| compound | space group | system | functional | remark | result |
|---|---|---|---|---|---|
| GaFe5P | No. 123 | cobalt substituting for iron (12-fold site), 1 of 20 replaced | r2SCAN meta-GGA | - | lattice constant a 3.656 Å; lattice constant c 6.457 Å; mean distance from the doped site to its 12 nearest neighbours 2.574 Å; change in volume per atom 0.285 % |
| OsY4Br4 | No. 15 | cobalt substituting for osmium, 1 of 4 replaced | r2SCAN meta-GGA | - | lattice constant a 12.58 Å; lattice constant b 12.43 Å; lattice constant c 6.660 Å; mean distance from the doped site to its 10 nearest neighbours 2.995 Å; change in volume per atom -0.103 % |
| Ni5Pd | No. 189 | - | GGA-PBEsol | - | lattice constant a 4.353 Å; lattice constant c 4.092 Å; density 9.886 g/cm³; mean distance to the nearest neighbour 2.480 Å; shortest distance between two atoms 2.462 Å |
| Ru2TaGe | - | slab cut parallel to the (100) plane, thickness: approx. 8 Å, indexing: ordered cell | GGA-PBEsol | - | lattice constant a 4.130 Å; lattice constant b 6.791 Å; mean distance to the nearest neighbour 2.606 Å; height between the outermost atoms 6.483 Å |
| InClBr2 | No. 5 | - | r2SCAN+D3(BJ) | - | lattice constant a 6.591 Å; lattice constant b 11.60 Å; lattice constant c 6.574 Å |
| La3Pd2Si2N3 | I4/mmm | Ga substituting for Si, 1 in 10 | r2SCAN meta-GGA | - | lattice constant a 3.904 Å; lattice constant c 22.60 Å; mean distance from the doped site to its nearest neighbour 1.901 Å; change in volume per atom 0.346 % |
| FeNi2O4 | Fd-3m | - | r2SCAN meta-GGA | - | lattice constant a 8.120 Å; density 5.886 g/cm³; mean distance to the nearest neighbour 1.869 Å; mean distance from Fe to its 4 nearest neighbours 1.818 Å |
| GaPt12Mn3 | No. 123 | - | GGA-PBEsol | - | lattice constant a 3.878 Å; lattice constant c 15.49 Å |
| Ni3Se4O10Cl2 | No. 12 | bismuth substituting for selenium, 1 of 8 replaced | r2SCAN meta-GGA | not the ground state | lattice constant a 7.455 Å; lattice constant b 13.75 Å; lattice constant c 5.618 Å; mean distance from the doped site to its 3 nearest neighbours 2.117 Å; change in volume per atom 0.040 % |
| Pb4Cd3SeTe6 | C2/m | Sn substituting for Pb (next to 2 Se and 4 Te), 25% Sn | GGA-PBEsol | - | lattice constant a 14.48 Å; lattice constant b 4.382 Å; lattice constant c 13.07 Å; mean distance from the doped site to its 6 nearest neighbours 3.087 Å; change in volume per atom -1.119 % |
| Cu5Ge | No. 65 | - | r2SCAN meta-GGA | - | lattice constant a 3.660 Å; lattice constant b 10.77 Å; lattice constant c 3.666 Å |
| Ga5Ba | No. 191 | - | r2SCAN meta-GGA | - | lattice constant a 4.578 Å; lattice constant c 7.412 Å; density 5.999 g/cm³; mean distance to the nearest neighbour 2.846 Å; shortest distance between two atoms 2.643 Å |
| PdIrGe | No. 129 | - | r2SCAN meta-GGA | - | lattice constant a 3.894 Å; lattice constant c 6.248 Å; density 13.01 g/cm³; mean distance to the nearest neighbour 2.413 Å; shortest distance between two atoms 2.385 Å |
| Sn6AsTe3S2 | No. 12 | - | r2SCAN meta-GGA | - | lattice constant a 7.429 Å; lattice constant b 12.95 Å; lattice constant c 7.404 Å; density 6.110 g/cm³; mean distance to the nearest neighbour 2.945 Å; β of the conventional cell 109.7 ° |
| MoW3S5Te3 | No. 1 | - | r2SCAN+D3(BJ) | - | lattice constant a 3.302 Å; lattice constant b 5.664 Å; lattice constant c 13.81 Å |
| Sr2Ag2SeTeF2 | P4mm | K substituting for Sr (site 1 of 2), 1 in 8 | r2SCAN meta-GGA | - | lattice constant a 4.258 Å; lattice constant c 9.593 Å; mean distance from the doped site to its 4 nearest neighbours 2.702 Å; change in volume per atom 1.379 % |